First-principles data

Within HSE06 on r2SCAN geometries, an In atom (bonded to 6 O; 3.02 Å from the defect) at an O vacancy holding one H (charge -1; as H on metal; the missing O was bonded to 2 In and 1 Ga; nearest metals Ga at 1.5 Å, In at 2.0 Å, In at 2.6 Å, In at 3.2 Å and Ga at 3.2 Å) in amorphous indium gallium oxide with an atomic In:Ga ratio of 2:1 (remark: such values missed their lab check, which had only other elements; a learned potential made the glass; it may ionize in a larger cell; metals trap two of the electrons, and in HSE06 such forms are almost never as stable as charge +1) is found to have a C_Q(¹¹⁵In) of 245 MHz.

An In atom (bonded to 5 O; 3.41 Å from the defect) at interstitial H (charge -1; as H on metal; nearest metals Zn at 1.8 Å, In at 2.0 Å, In at 3.3 Å, In at 3.3 Å and In at 3.4 Å) in amorphous indium zinc oxide with an atomic In:Zn ratio of 5:1 was studied in LAK on r2SCAN geometries (remark: such values missed their lab check, which had only other elements; a learned potential made the glass; usually not the lowest form at this charge), where its C_Q(¹¹⁵In) equals 222 MHz.

An In atom (neighbours O at 2.04, 2.11, 2.23, 2.23 and 2.36 Å; H at 1.78 Å; nearest metal Ga at 3.09 Å; 1.78 Å from the defect) at interstitial H (charge -1; as H on metal; nearest metals In at 1.8 Å, In at 2.2 Å, Zn at 2.8 Å, In at 3.2 Å and Ga at 3.4 Å) in amorphous In-Ga-Zn-O (In:Ga:Zn = 3:2:1) was studied in HSE06 on r2SCAN geometries (remark: such values missed their lab check, which had only other elements; a learned potential made the glass; usually not the lowest form at this charge; the sign means little, as η is near 1), where its C_Q(¹¹⁵In) equals -285 MHz and its quadrupolar asymmetry equals 0.98.